With DFT (PBEsol), we obtain for S substituting for O in SrCu2O4 (I41/a) (1 in 16) a ΔE<sub>sub</sub> of 2.04 eV. Calculations on Ag substituting for Au in Fr4AuBr3 (Cmmm) (1 in 4) with PET-MAD-S 1.6 (machine-learned potential) (remark: doubtful: it relaxed to a cell whose proportions differ from the given one's by over 8%) yield a ΔE<sub>sub</sub> of 0.93 eV. With r2SCAN meta-GGA, we obtain for Mn<sub>Cr</sub> (6-fold site) in AgCr<sub>3</sub>O<sub>8</sub> (P-1, triclinic) (1-in-9 replacement) a ΔE<sub>sub</sub> of 1.00 eV. Calculations on P substituting for Te in Cd4HgSeTe4 (I-4) (1 in 12) with HSE06 hybrid DFT (remark: doubtful: it includes the strain energy of another functional's geometry) yield a ΔE<sub>sub</sub> of 2.04 eV. Calculations on K<sub>Ba</sub> in Nb<sub>5</sub>Ba<sub>2</sub>O<sub>9</sub> (P4/mmm, tetragonal) (1-in-4 replacement) with r2SCAN meta-GGA (remark: doubtful: two programs disagree under PBEsol) yield a ΔE<sub>sub</sub> of 1.65 eV. With r2SCAN meta-GGA, we obtain for Se<sub>O</sub> (next to 1 Ge and 1 Si) in GeSiN<sub>2</sub>O (Pc, monoclinic) (1-in-8 replacement) (remark: doubtful: the cell isn't fully relaxed) a ΔE<sub>sub</sub> of 5.28 eV. With PET-OMat-S (machine-learned potential), we obtain for Te<sub>Cl</sub> in NbRb<sub>2</sub>Cl<sub>6</sub> (Fm-3m, cubic) (1-in-24 replacement) a ΔE<sub>sub</sub> of 2.03 eV. With mBEEF, we obtain for C<sub>B</sub> in Pt<sub>2</sub>SrB (P3<sub>2</sub>12, trigonal) (1-in-9 replacement) (remark: doubtful: it includes the strain energy of another functional's geometry) a ΔE<sub>sub</sub> of 1.60 eV. Calculations on W<sub>Ge</sub> in GeAs<sub>2</sub>Te<sub>4</sub> (R-3m, rhombohedral) (1-in-4 replacement) with DFT-LDA (remark: doubtful: it includes the strain energy of another functional's geometry) yield a ΔE<sub>sub</sub> of 2.81 eV. Calculations on P<sub>Se</sub> (site 2 of 2) in ordered ScSe<sub>0.75</sub>S<sub>0.25</sub> (Cmmm, orthorhombic) (1-in-12 replacement) with DFT (PBEsol) yield a ΔE<sub>sub</sub> of -0.19 eV. With r²SCAN+D3(BJ), we obtain for As<sub>Se</sub> (site 2 of 3) in ordered VSnS<sub>2.5</sub>Se<sub>1.5</sub> (Pm, monoclinic) (1-in-6 replacement) a ΔE<sub>sub</sub> of 1.08 eV. With MS1, we obtain for Al<sub>Sn</sub> in SnFeAg<sub>2</sub>S<sub>4</sub> (Fmm2, orthorhombic) (1-in-4 replacement) (remark: doubtful: it includes the strain energy of another functional's geometry) a ΔE<sub>sub</sub> of -1.70 eV. Calculations on Mn<sub>Mg</sub> in MgGeO<sub>3</sub> ilmenite (1-in-8 replacement) with HSE06 hybrid DFT (remark: doubtful: it includes the strain energy of another functional's geometry) yield a ΔE<sub>sub</sub> of 2.00 eV. Calculations on Au<sub>Zn</sub> in ZnTe (P6<sub>4</sub>22, hexagonal) (1-in-12 replacement) with DFT (PBEsol) (remark: doubtful) yield a ΔE<sub>sub</sub> of 0.88 eV. Calculations on Co<sub>Pt</sub> in Cu<sub>2</sub>PtMn (P4/mmm, tetragonal) (1-in-8 replacement) with SevenNet-l3i5 (machine-learned potential) yield a ΔE<sub>sub</sub> of 0.93 eV. With DFT-LDA, we obtain for Sn<sub>Ge</sub> in KGeH<sub>3</sub> (P2<sub>1</sub>/m, monoclinic) (1-in-6 replacement) (remark: doubtful: it includes the strain energy of another functional's geometry) a ΔE<sub>sub</sub> of 0.35 eV. With HSE06 hybrid DFT, we obtain for Hg<sub>Ga</sub> in Ga<sub>6</sub>RuSr<sub>2</sub> (P-3, trigonal) (1-in-18 replacement) a ΔE<sub>sub</sub> of 0.33 eV. With SevenNet-0 (machine-learned potential), we obtain for Cu substituting for Ti (site 2 of 2) in D024 TiPt3 (P63/mmc) (1 in 8) a ΔE<sub>sub</sub> of 2.73 eV. With HSE06 hybrid DFT, we obtain for Ca substituting for Ta in M'-YTaO4 (P2/c) (1 in 4) (remark: doubtful: it includes the strain energy of another functional's geometry) a ΔE<sub>sub</sub> of 9.03 eV. Calculations on Pb substituting for Sn in SrIrZnSn (R3m) (1 in 8) with MS1 (remark: doubtful: it includes the strain energy of another functional's geometry) yield a ΔE<sub>sub</sub> of 0.67 eV. With DFT (PBEsol), we obtain for As<sub>Te</sub> (site 1 of 2) in LaCsTe<sub>2</sub> (R3m, rhombohedral) (1-in-14 replacement) a ΔE<sub>sub</sub> of 2.14 eV. Calculations on Sc<sub>Zr</sub> in SnCu<sub>2</sub>Zr (P6<sub>3</sub>/mmc, hexagonal) (1-in-8 replacement) with DFT (PBEsol) yield a ΔE<sub>sub</sub> of -0.61 eV. With PET-OMat-S (machine-learned potential), we obtain for Bi<sub>Sn</sub> in SnSb<sub>2</sub>Te<sub>4</sub> (R-3m, rhombohedral) (1-in-4 replacement) (remark: doubtful: it includes the strain energy of another functional's geometry) a ΔE<sub>sub</sub> of 0.49 eV. Calculations on Br<sub>S</sub> (next to 2 Ca and 4 Sn) in Sn<sub>3</sub>CaS<sub>4</sub> (Cmmm, orthorhombic) (1-in-16 replacement) with SevenNet-l3i5 (machine-learned potential) (remark: doubtful: the cells may differ in a second way, such as a distortion that only some of them made, so their differences needn't come from the stated change) yield a ΔE<sub>sub</sub> of -0.15 eV. Calculations on Al<sub>Pb</sub> in PbTe<sub>3</sub> (P4/nmm, tetragonal) (1-in-8 replacement) with HSE06 hybrid DFT yield a ΔE<sub>sub</sub> of -0.18 eV. Calculations on Zr<sub>Hf</sub> in Co<sub>4</sub>VHf (F-43m, cubic) (1-in-4 replacement) with MACE-MPA-0 (machine-learned potential) yield a ΔE<sub>sub</sub> of 0.23 eV. Calculations on Ir substituting for Rh (site 2 of 2) in La8Rh5Ag (I-4) (1 in 10) with DFT-LDA (remark: doubtful: it includes the strain energy of another functional's geometry) yield a ΔE<sub>sub</sub> of -0.11 eV. Calculations on W<sub>Ag</sub> in φ-In<sub>2</sub>Ag (1-in-8 replacement) with HSE06 hybrid DFT (remark: doubtful: it includes the strain energy of another functional's geometry) yield a ΔE<sub>sub</sub> of 2.66 eV. With r2SCAN meta-GGA, we obtain for Sb<sub>Fe</sub> in fcc Fe (1-in-27 replacement) a ΔE<sub>sub</sub> of 0.59 eV. Calculations on Ti substituting for V in V2MoB6 (P6/mmm) (1 in 6) with mBEEF (remark: doubtful: it includes the strain energy of another functional's geometry) yield a ΔE<sub>sub</sub> of -1.06 eV. With DFT (PBEsol), we obtain for In<sub>Sn</sub> in SnZnY<sub>2</sub> (P-1, triclinic) (1-in-8 replacement) a ΔE<sub>sub</sub> of 0.86 eV. With PET-OMat-S (machine-learned potential), we obtain for Si substituting for Al in Sc4Cu2GaAl (R-3m) (1 in 4) a ΔE<sub>sub</sub> of -0.68 eV.